Calculated properties

Ta2AgF12 (P-1)
functional: HSE06+D3(BJ)
density of states within about 0.4 eV of the Fermi level: 0.188 states/eV per atom